crystal; space group; case; functional; remark; result
4H-carborundum; #186; Ni(Si), 4H, Si(h) site, charge state -2, 2 unpaired electrons, free-carrier scattering neglected, defect concentration 1×10²⁰ cm⁻³; r2SCAN + T-matrix and Boltzmann transport; "this method missed its lab check on dopants that give free carriers; the defect's scattering is probably a little low; leaves out scattering by the defect's spin or reorientation"; "defect contribution to the mean phonon scattering rate at 2 THz 0.69 ns⁻¹; defect contribution to the mean phonon scattering rate at 3 THz 5.1 ns⁻¹; defect contribution to the mean phonon scattering rate at 4 THz 43 ns⁻¹; defect contribution to the mean phonon scattering rate at 6 THz 240 ns⁻¹; defect contribution to the mean phonon scattering rate at 8 THz 110 ns⁻¹; defect contribution to the mean phonon scattering rate at 12 THz 100 ns⁻¹"
zinc telluride; #216; Ge(Zn), neutral, defect concentration 1 × 10²⁰ cm⁻³; HSE06 (partly with r2SCAN force constants) + T-matrix and Boltzmann transport; "the same calculation in r2SCAN missed its lab check; from a small supercell, whose images affect the defect strongly"; "defect contribution to the mean phonon scattering rate at 0.5 THz 1.7 ns⁻¹; defect contribution to the mean phonon scattering rate at 1 THz 210 ns⁻¹; defect contribution to the mean phonon scattering rate at 1.5 THz 61 ns⁻¹; defect contribution to the mean phonon scattering rate at 2 THz 36 ns⁻¹"